compound, symmetry, system, method, remark, result
4H-carborundum, -, "Ni_i, net spin 2 μB at charge +2 and 1 μB at charge +1, in a metastable form at charge +1", DD-r2SCAN, "such barriers missed their lab check, and real ones can be far lower", "ΔE_b for hole capture, q = +1 (classical, from potential energy curves along the configuration coordinate) 0.01 eV; Marcus activation energy for hole capture by the defect in charge state +1 0.02 eV"
β-Ga2O3, C2/m, "vacancy of Ga, on the Ga site with 4 O neighbours at a mean 1.84 Å, net spin 3 μB at charge +2 and 2 μB at charge +1", DD-r2SCAN, "the same atoms are lower as another defect; the spin is unsure; the host also self-traps holes; such barriers missed their lab check, and real ones can be far lower", "ΔE_b for hole capture, q = +1 (classical, from potential energy curves along the configuration coordinate) 0.01 eV; Marcus activation energy for hole capture by the defect in charge state +1 0.02 eV"
alpha-quartz silicon(IV) oxide, -, "C_O, net spin 2 μB at charge 0 and 1 μB at charge -1", r2SCAN meta-GGA, "from an extrapolated curve; such barriers missed their lab check, and real ones can be far lower", classical electron capture barrier at charge 0 from the configuration coordinate diagram 0.27 eV
β-trisilicon tetranitride, -, "Ge_Si–V_N, on the N site with 3 Si neighbours at a mean 1.74 Å, net spin 1 μB at charge -2 and 0 μB at charge -3, in a metastable form at charge -2", r2SCAN meta-GGA, "it has rearranged away from the named sites; such barriers missed their lab check, and real ones can be far lower", classical electron capture barrier at charge -2 from the configuration coordinate diagram 0.05 eV; Marcus barrier for conduction-band electron capture by the -2 charge state 0.05 eV; Marcus activation energy for hole capture by the defect in charge state -3 1.50 eV
germanium-I, -, "Sn_Ge–H_i, net spin 1 μB at charge 0 and 0 μB at charge -1", r2SCAN meta-GGA, "one charge is never the lowest (negative U); the carrier changes its orbital on the way; from an extrapolated curve; such barriers missed their lab check, and real ones can be far lower", "classical electron capture barrier at charge 0 from the configuration coordinate diagram 0.18 eV; ΔE_b for hole capture, q = -1 (classical, from potential energy curves along the configuration coordinate) 0.01 eV"
monoclinic HfO2, P21/c, "Os on Hf's site, net spin 0 μB at charge -2 and 1 μB at charge -3", DD-r2SCAN, "a lower electronic state was found; one charge is never the lowest (negative U); one vibration describes it poorly; such barriers missed their lab check, and real ones can be far lower", classical electron capture barrier at charge -2 from the configuration coordinate diagram 1.45 eV
indium gallium zinc oxide, No. 10, "S_O, with its cations ordered, on the O site with 3 In + 1 Zn neighbours at a mean 2.12 Å, net spin 0 μB at charge +4 and 1 μB at charge +3", HISS, "it has rearranged away from the named sites; one charge is never the lowest (negative U); an unsure charge correction; from an extrapolated curve; such barriers missed their lab check, and real ones can be far lower", classical electron capture barrier at charge +4 from the configuration coordinate diagram 0.17 eV; Marcus barrier for conduction-band electron capture by the +4 charge state 0.18 eV; Marcus activation energy for hole capture by the defect in charge state +3 0.00 eV
m-zirconium(IV) oxide, -, "Os_Zr, net spin 1 μB at charge -3 and 0 μB at charge -4, in a metastable form at charge -4", HISS, "one charge is never the lowest (negative U); it has rearranged away from the named sites; such barriers missed their lab check, and real ones can be far lower", classical electron capture barrier at charge -3 from the configuration coordinate diagram 0.15 eV; Marcus barrier for conduction-band electron capture by the -3 charge state 0.16 eV
zinc blende Si0.5Ge0.5, -, "V_Ge, an ordered alloy, net spin 1 μB at charge -1 and 2 μB at charge -2", DD-r2SCAN, "the same atoms are lower as another defect; the spin is unsure; from an extrapolated curve; such barriers missed their lab check, and real ones can be far lower", "ΔE_b for hole capture, q = -2 (classical, from potential energy curves along the configuration coordinate) 0.76 eV"
α-aluminum(III) oxide, -, "Cr_Al, net spin 3 μB at charge 0 and 4 μB at charge -1", HSE06 hybrid DFT, "from an extrapolated curve; such barriers missed their lab check, and real ones can be far lower", classical electron capture barrier at charge 0 from the configuration coordinate diagram 0.04 eV
hexagonal lanthanum sesquioxide, No. 164, "Zn_La, net spin 2 μB at charge +1 and 1 μB at charge 0", HISS, "the same atoms are lower as another defect; from an extrapolated curve; such barriers missed their lab check, and real ones can be far lower", classical electron capture barrier at charge +1 from the configuration coordinate diagram 2.42 eV
bixbyite In2O3, Ia-3, "interstitial O, net spin 1 μB at charge +1 and 0 μB at charge 0", HISS, "the host also self-traps holes; such barriers missed their lab check, and real ones can be far lower", "ΔE_b for hole capture, q = 0 (classical, from potential energy curves along the configuration coordinate) 0.00 eV; Marcus activation energy for hole capture by the defect in charge state 0 0.00 eV"
wurtzite ZnO, P63mc, "Ag on Zn's site, net spin 2 μB at charge +1 and 1 μB at charge 0", HISS, "from an extrapolated curve; such barriers missed their lab check, and real ones can be far lower", classical electron capture barrier at charge +1 from the configuration coordinate diagram 1.96 eV
zincblende GaP, F-43m, "technetium incorporated on the gallium sublattice, net spin moment: 1 μB for charge +1, 0 μB for charge 0", HSE06 hybrid DFT, "such barriers missed their lab check, and real ones can be far lower", "ΔE_b for hole capture, q = 0 (classical, from potential energy curves along the configuration coordinate) 0.06 eV; Marcus activation energy for hole capture by the defect in charge state 0 0.06 eV"
wurtzite gallium mononitride, No. 186, "Pt_Ga, net spin 1 μB at charge +2 and 2 μB at charge +1", HISS, "such barriers missed their lab check, and real ones can be far lower", "ΔE_b for hole capture, q = +1 (classical, from potential energy curves along the configuration coordinate) 0.00 eV; Marcus activation energy for hole capture by the defect in charge state +1 0.00 eV"
zinc blende gallium monoarsenide, No. 216, "V_As, net spin 0 μB at charge +1 and 1 μB at charge 0", HSE06 hybrid DFT, "one charge is never the lowest (negative U); such barriers missed their lab check, and real ones can be far lower", "classical electron capture barrier at charge +1 from the configuration coordinate diagram 0.00 eV; Marcus barrier for conduction-band electron capture by the +1 charge state 0.00 eV; ΔE_b for hole capture, q = 0 (classical, from potential energy curves along the configuration coordinate) 0.63 eV; Marcus activation energy for hole capture by the defect in charge state 0 0.14 eV"
elemental silicon-I, -, "Os_i, net spin 1 μB at charge +1 and 2 μB at charge 0", r2SCAN meta-GGA, "from an extrapolated curve; such barriers missed their lab check, and real ones can be far lower", "ΔE_b for hole capture, q = 0 (classical, from potential energy curves along the configuration coordinate) 0.19 eV"
ordered Hf0.5Zr0.5O2, No. 7, "Pt_Hf, net spin 0 μB at charge -2 and 1 μB at charge -3, in a metastable form at charge -2", HSE06 hybrid DFT, "it has rearranged away from the named sites; one charge is never the lowest (negative U); the host also self-traps holes; such barriers missed their lab check, and real ones can be far lower", "ΔE_b for hole capture, q = -3 (classical, from potential energy curves along the configuration coordinate) 1.68 eV; Marcus activation energy for hole capture by the defect in charge state -3 0.84 eV"
hafnium(IV) silicate, No. 141, "P_Si, net spin 1 μB at charge 0 and 0 μB at charge -1", r2SCAN meta-GGA, "one charge is never the lowest (negative U); it has rearranged away from the named sites; one vibration describes it poorly; such barriers missed their lab check, and real ones can be far lower", "classical electron capture barrier at charge 0 from the configuration coordinate diagram 0.01 eV; Marcus barrier for conduction-band electron capture by the 0 charge state 0.03 eV; ΔE_b for hole capture, q = -1 (classical, from potential energy curves along the configuration coordinate) 0.54 eV; Marcus activation energy for hole capture by the defect in charge state -1 0.24 eV"